First-principles data

According to r2SCAN, cubic ScMo₂ (Fd3̄m) has an interband part of Im ε(ω) at a photon energy of 0.5 eV of 99, an interband part of Im ε(ω) at a photon energy of 0.75 eV of 66, an interband part of Im ε(ω) at a photon energy of 1 eV of 36, an interband part of Im ε(ω) at a photon energy of 1.25 eV of 30, an interband part of Im ε(ω) at a photon energy of 1.5 eV of 35 and an interband part of Im ε(ω) at a photon energy of 2 eV of 35.

According to r2SCAN, triclinic Rh₃Se₄ (P1̄) has a first-neighbor distance r(Rh–Se) of 2.42 Å.

At the r2SCAN+rVV10 shifted to the HSE06 gap level, monoclinic K₂Er₂PaS₆ (C2/m) shows a refractive index at 589 nm normal to the ab plane of 2.08, a refractive index for 589 nm light polarised parallel to the b-axis of 2.56 and a real part of the refractive index for E ∥ a at 589 nm of 2.57.

According to r2SCAN, hexagonal TiAuAl (P6₃/mmc) has a formation energy per atom of -0.56 eV atom⁻¹.

According to r2SCAN+U, trigonal CoPtIrO₆ (P3̄1c) has a Co 3d PDOS per atom integrated over occupied states of 7.1, a band center ε_3d − E_F of occupied Co states of -3.14 eV, a Pt 5d PDOS per atom integrated over occupied states of 7.5, a band center ε_5d − E_F of occupied Pt states of -4.24 eV, an Ir 5d PDOS per atom integrated over occupied states of 6.2 and a band center ε_5d − E_F of occupied Ir states of -4.79 eV.

According to r2SCAN+rVV10, trigonal CsCuTcBr₆ (P312) has an in-plane (ab) electron effective mass of 4.1 m_0.

At the HSE06 level, triclinic C₁₄H₁₄CdN₂O₅ (P1̄) shows a calculated electronic band gap of 4.48 eV.

According to r2SCAN+U, cubic MnPuF₆ (Fm3̄m) has a mean Bader effective charge Q_B of Mn of 1.75 e, a mean Bader effective charge Q_B of Pu of 2.75 e and a mean Bader effective charge Q_B of F of -0.75 e.

According to r2SCAN+rVV10, tetragonal In₂Te₂S (I4₁md) has a mean Bader atomic volume of indium of 23.4 Å3, a mean Bader atomic volume of tellurium of 45.7 Å3 and a mean Bader atomic volume of sulfur of 42.6 Å3.

According to r2SCAN, tetragonal LiY₂AlO (P4/mmm) has a density of states at the Fermi energy of 0.16 per eV per atom.

At the r2SCAN+rVV10 level, triclinic C₁₁H₁₉ClN₂Pd (P1̄) shows an average electron effective mass of 4.50 m_0.

At the HSE06 level, Ag2MnSnTe4 (Pmn21) shows a calculated electronic band gap of 0.96 eV.

At the r2SCAN level, rhombohedral Y₂Co₅Ga₂ (R3̄m) shows a cell volume per atom of 15.0 Å³ per atom.

According to r2SCAN, cubic V₁₅Al (Pm3̄m) has an Al-site V_zz of -0.12 ×10²¹ V/m², an EFG asymmetry (Al) of 0.00, a magnitude of the Al quadrupole coupling constant of 0.432 MHz and a position of the highest-frequency peak in the aluminum NQR spectrum of 0.130 MHz.

At the HSE06 level, rhombohedral Zn₂ScSbO₆ (R3) shows a calculated minimum direct band gap of 4.53 eV, a calculated E_gap with SO coupling of 4.52 eV and a calculated spin-orbit-corrected direct band-gap energy of 4.53 eV.

At the r2SCAN level, CoIrPt2 (R3m) shows a calculated electronic band gap of 0.00 eV.